DFT results

c-In2O3, C-Ti pair (CO–TiIn), charge +2, spin 1/2, on the In site with 6 O at a mean 2.19 Å, about C1 symmetry, nucleus: In with 5 O at 2.16 to 2.20 Å and 1 C at 2.40 Å, 2.4 Å from the atom with the most spin by PBEsol on HSE06 geometries → CQ(¹¹⁵In) 113 MHz, integrated spin magnetization in the atom's Voronoi volume 0.041 electrons